* NpBi2Rb2S6 [C2/m]: r2SCAN+rVV10 field gradient Vzz (Rb) -4.87 ×10²¹ V/m², field gradient's asymmetry (Rb) 0.25, quadrupole coupling size (Rb) 15.7 MHz, highest NQR line (Rb) 7.94 MHz, field gradient Vzz (Bi) -4.12 ×10²¹ V/m², field gradient's asymmetry (Bi) 0.97
* CuRh4La [P-6m2]: r²SCAN field gradient Vzz (La) 6.77 ×10²¹ V/m², field gradient's asymmetry (La) 0.00, quadrupole coupling size (La) 33.7 MHz, highest NQR line (La) 7.22 MHz, field gradient Vzz (Cu) -3.32 ×10²¹ V/m², field gradient's asymmetry (Cu) 0.00
* Ca2HfTaN4 [P2/m]: r²SCAN field gradient Vzz (Hf) 5.85 ×10²¹ V/m², field gradient's asymmetry (Hf) 0.29, quadrupole coupling size (Hf) 477 MHz, highest NQR line (Hf) 101 MHz, field gradient Vzz (Ta) -6.74 ×10²¹ V/m², field gradient's asymmetry (Ta) 0.15
* Bi2Mg [C2/m]: r2SCAN+rVV10 field gradient Vzz (Mg) -0.62 ×10²¹ V/m², field gradient's asymmetry (Mg) 0.52, quadrupole coupling size (Mg) 2.98 MHz, highest NQR line (Mg) 0.855 MHz
* CuCoSb [P4/nmm]: r²SCAN field gradient Vzz (Co) 4.60 ×10²¹ V/m², field gradient's asymmetry (Co) 0.00, quadrupole coupling size (Co) 46.7 MHz, highest NQR line (Co) 10.0 MHz, field gradient Vzz (Cu) -1.89 ×10²¹ V/m², field gradient's asymmetry (Cu) 0.00
* GdFrSe4 [P4/nbm]: r2SCAN+rVV10 field gradient Vzz (Se) 54.7 ×10²¹ V/m², field gradient's asymmetry (Se) 0.09
* ordered GaSb0.125As0.875 [F-43m]: r²SCAN field gradient Vzz (Sb) 0.00 ×10²¹ V/m²
* TlRbCO3 [C2/m]: r²SCAN field gradient Vzz (C) 2.96 ×10²¹ V/m², field gradient's asymmetry (C) 0.26